Calculated properties

| Compound | Space group | System | Method | Remark | Result | experimental value |
|---|---|---|---|---|---|---|
| a 4-atom Ti cluster on bare β-Mo2N(001) | - | unreacted with the surface | r2SCAN+rVV10 | this method missed its lab check; rests on an intact structure that is metastable against reacting with the surface; the slab's magnetism may be an artefact | energy of the heaped or upright form less the flat-lying form 2.52 eV | - |
| CHCHCHCCCHO adsorbate on Ru(10-11) | - | - | RPBE//rev-vdW-DF2 | the same calculation in rev-vdW-DF2 missed its lab check | formation energy relative to CH4(g), H2O(g) and H2(g) 7.35 eV | - |
| 4H-SiC | - | complex of substitutional magnesium on the silicon site and the hydrogen interstitial (Mg_Si–H_i), 4H polytype, charge -1, Cs symmetry, local vibrational mode: the highest of 3, mainly a stretch of C-H | HSE06 at r2SCAN's lattice | rough, as the stretch pulls hard on its neighbours | vibrational frequency in the harmonic approximation 3139 cm-1 | - |
| gaseous PdCp(NH2) | - | name: amido(cyclopentadienyl)palladium | ωB97M-V//ωB97X-D3(BJ) | not checked against measurements | vertical ionization energy 7.58 eV; adiabatic IE 7.14 eV; vertical electron affinity 0.97 eV; electron affinity (adiabatic, anion rearranged) 1.65 eV | - |
| HfC | Fm-3m | hydrogen interstitial (H_i), most stable site, H next to 1 C | r2SCAN meta-GGA | - | H Bader charge -0.27 e; Bader atomic volume of hydrogen 3.0 Å^3 | - |
| gas-phase reaction TiCl3Br → TiCl2Br + Cl | - | - | a collision-limit estimate on CCSD(T)//PBE0-D3(BJ) | not checked against measurements | upper bound on log10(k∞/s⁻¹) at 200 °C -24.0; upper bound on log10(k∞/s⁻¹) at 300 °C -16.8; upper bound on log10(k∞/s⁻¹) at 400 °C -11.8 | - |
| monoclinic HfO2 | P21/c | N on O's site, in its lowest form at each charge | HSE06 hybrid DFT | the supercell may bias an open shell's anisotropy; not checked against measurements | ΔEf (q = +2, EF = E_VBM) at a hydrostatic volume change ΔV/V0 = -1.5% 58 meV; ΔEf (q = +2, EF = E_VBM) at a hydrostatic volume change ΔV/V0 = +1.5% -72 meV; change in defect formation energy at -2% biaxial strain in the (001) plane for charge state +2, with the Fermi level at the VBM -40 meV; change in defect formation energy at +2% biaxial strain in the (001) plane for charge state +2, with the Fermi level at the VBM -102 meV; strain-induced shift in formation energy for charge state q = +2 with EF at the valence band maximum, uniaxial stress along [100], ε = -1% -16 meV; strain-induced shift in formation energy for charge state q = +2 with EF at the valence band maximum, uniaxial stress along [100], ε = +1% 12 meV | - |
| mono-H-terminated Si(100)-(2×1) (one H bonded to each dimer atom) | - | etch step (*Si)SiCl3 + HCl(g) → *SiH + SiCl4(g) (HCl breaking the last Si-Si back bond; once the site has reacted with 2 HCl), 1.18 nm² cell | r2SCAN+rVV10 | other bonds change too | ZPVE correction to the activation barrier from the adsorbed state -0.07 eV; difference in zero-point vibrational energy between the transition state and the separated reactants -0.05 eV; change in zero-point energy from the separated reactants to the separated products 0.05 eV | - |
| CH3Cl adsorbed on bare Cu(111) | - | coverage 1.14 per nm², intact | RPBE | the same calculation in r2SCAN+rVV10 missed its lab check | energy of adsorption, negative when adsorption is favorable -0.02 eV | - |
| (100)-oriented orthorhombic Hf0.5Zr0.5O2 on amorphous Al2O3 | - | Al atom (bonded to 5 O at 1.81 to 1.98 Å; 2.3 Å into the amorphous Al2O3 from the interface) in a stack | r2SCAN ΔSCF on HSE06 geometries | atoms' shifts narrowly missed their lab check; one small model of the interface; the alloy is an ordered stand-in; the frozen core made Al's shifts 12% off in test molecules | Al 2p XPS peak shift towards higher binding energy from the average position inside the amorphous Al2O3 0.56 eV | - |
| a-InGaZnO4 (cooling rate 3 K/ps) | - | Ga atom (bonded to 4 O; 3.04 Å from the defect) at interstitial H (charge +1; as a hydroxyl; nearest metals In at 2.3 Å, Zn at 2.4 Å, Zn at 2.4 Å, Ga at 2.7 Å and In at 2.8 Å) | LAK on r2SCAN geometries | such values missed their lab check; a learned potential made the glass; includes a lasting rearrangement of the glass | ⁷¹Ga C_Q -25.9 MHz | - |
| a 5-atom Bi cluster on graphene | - | lowest form found, unreacted with the surface | r2SCAN+rVV10 | this method missed its lab check | energy gain per atom on clustering of isolated adatoms (positive if clustering is favorable) 1.78 eV; E_(N−1) + E1 − EN (adsorbed clusters and isolated adatom) 1.25 eV; Eb = (E_slab + n E_atom − E_cluster/slab)/n 1.96 eV; fragmentation energy, N → 3 + 2 atoms, both fragments adsorbed 2.30 eV | - |
| gas-phase reaction SnMe3(NMe2) → SnHMe3 + MeN=CH2 | - | - | ωB97M-V//PBE0-D3(BJ) | not checked against measurements | 298 K reaction enthalpy 90.5 kJ mol⁻¹; ΔG (298 K, 1 bar) 44 kJ mol⁻¹; ΔG (500 K, 1 bar) 10 kJ mol⁻¹; ΔG (700 K, 1 bar) -24 kJ mol⁻¹ | - |
| the gas-phase dissociative ionization e⁻ + NHBr → NBr⁺ + H + 2 e⁻ | - | - | B2GP-PLYP-D3(BJ)//ωB97X-D3(BJ) | not checked against measurements; spin-contaminated | reaction threshold energy from thermochemistry at 0 K 13.95 eV | - |
| Al3Ta | I4/mmm | (100) surface, axes: 3.8 × 3.8 × 8.6 Å | rev-vdW-DF2 | not checked against measurements | work function 4.53 eV | Al3Ta (phase not stated): work function 3 eV (1500 K, approximate) |
| wurtzite GaN with Zn on 33.3% of the cation sites and Nb on 16.7% of the cation sites | - | stress-free, one quasi-random Ga24Zn16Nb8N48 cell, single domain | HSE06 hybrid DFT | not checked against measurements | piezoelectric coefficient e33 1.19 C/m²; piezoelectric coefficient e31 -0.35 C/m²; piezoelectric coefficient e15 -0.13 C/m²; thin-film piezoelectric stress constant e31,f (clamped) -0.82 C/m² | - |